Simulation summary

rev-vdW-DF2 run on Al/Cu-terminated η2-CuAl(001) slab (axes b < c < a) with adsorbed AlCl, 1.23 nm² cell finished: mean Bader charge per adsorbate (6.5 per nm²) = 0.05 e, work function (8.1 per nm²) = 5.13 eV, mean Bader charge per adsorbate (8.1 per nm²) = 0.21 e